DFT results

| Compound | Functional | Remark | Length of the breaking Mo-Cl bond in the transition state [Å] | d_TS(Cl-Si), forming bond [Å] | Imaginary frequency of the transition state (magnitude, rigid slab) [1/cm] | q_Bader(ads) at the TS [e] | Zero-point vibrational energy correction to the forward reaction barrier [eV] |
|---|---|---|---|---|---|---|---|
| MoCl4* + SiH3* → MoCl3* + SiH3Cl* step on the (112) surface of tetragonal MoSi2 with Si termination | rev-vdW-DF2 | further bonds break past the saddle | 3.14 | 3.51 | 71 | -1.36 | 0.01 |